Simulation summary

[DFT-HSE06] tetragonal SrTiO3 [I4/mcm, tetragonal], point defect Os_Ti, charge +3, spin 1/2, about C1 symmetry, nucleus: Ti with 6 O at 1.86 to 2.11 Å, 4.0 Å from the atom with the most spin, mean of 2 alike (remark: hardly checked against measurements for such a metal; some of the distortion may be the host's own): principal titanium-47 hyperfine parameter closest to zero = 0.53 MHz, ⁴⁷Ti principal hyperfine coupling constant (intermediate in magnitude) = 0.59 MHz, ⁴⁷Ti principal hyperfine coupling constant (largest in magnitude) = 0.61 MHz, core-polarization contribution to the ⁴⁷Ti isotropic hyperfine coupling = -0.02 MHz